DFT results

Calculations on Cl substituting for O (site 4 of 4) in RbSO4F in P-1 (1 in 16) with LDA yield a computed widest gap near the Fermi level of 1.823 eV and a computed gap between filled and empty levels of 0.821 eV.
Calculations on a neutral V_Si center (site 2 of 2) in MgZnSiO₄ in Cm (28-atom cell) with r2SCAN+rVV10 yield a computed widest gap near the Fermi level of 1.520 eV and a computed gap between filled and empty levels of 0.000 eV.
Calculations on Tl2CuAsO4 in P21 with HSE06 yield a computed widest gap near the Fermi level of 3.154 eV and a computed gap between filled and empty levels of 3.154 eV.
Calculations on Cs2RbAsF6 in Fm-3m with HSE06 yield a computed widest gap near the Fermi level of 5.752 eV and a computed gap between filled and empty levels of 5.752 eV.
With MN15, we obtain for RbMgSbBr₆ in P312 a computed widest gap near the Fermi level of 5.290 eV and a computed gap between filled and empty levels of 5.290 eV.
Calculations on Te substituting for S (5-fold site) in MnSbS2Cl in Pnma (1 in 16) with revPBE0 (remark: not the ground state) yield a computed widest gap near the Fermi level of 2.623 eV, a computed gap between filled and empty levels of 2.623 eV, a net spin moment of the cell of 40 μB and a largest spin moment on one atom of 4.599 μB.
Calculations on a neutral Br vacancy (3-fold site) in Cs2ThBr5I in I4mm (36-atom cell) with HSE06 yield a computed widest gap near the Fermi level of 3.528 eV, a computed gap between filled and empty levels of 1.334 eV, a net spin moment of the cell of 1 μB and a largest spin moment on one atom of 0.320 μB.
With PBEsol, we obtain for a neutral Fᵢ center in ordered Ba₀.₈Sr₀.₂Te in R3̄m (30-atom cell) a computed widest gap near the Fermi level of 1.523 eV and a computed gap between filled and empty levels of 0.000 eV.
With HSE06, we obtain for a neutral As_Al center (next to 2 As and 2 Sb) in ordered In₀.₂Al₀.₈As₀.₆Sb₀.₄ in Cm (30-atom cell) a computed widest gap near the Fermi level of 0.920 eV and a computed gap between filled and empty levels of 0.920 eV.
When MgTiO3 (R-3) is measured, the band gap is 3.7 eV (298 K). With r2SCAN+rVV10, we obtain for geikielite (MgTiO3) in R-3 a computed widest gap near the Fermi level of 4.065 eV and a computed gap between filled and empty levels of 4.065 eV.
Experimentally, undoped CdS (P63mc) has a band gap of 2.4 eV (295 K). Calculations on a Hg_Cd center in hexagonal cadmium sulphide (1 in 18) with DD-RSH-CAM yield a computed widest gap near the Fermi level of 2.684 eV and a computed gap between filled and empty levels of 2.684 eV.
Calculations on a Si_N center (next to 1 Al and 3 Ga) in ordered In₀.₁₂₅Ga₀.₆₂₅Al₀.₂₅N in P4̄m2 (1 in 16) with PBE0 yield a computed widest gap near the Fermi level of 1.655 eV, a computed gap between filled and empty levels of 1.655 eV, a net spin moment of the cell of 1 μB and a largest spin moment on one atom of 0.230 μB.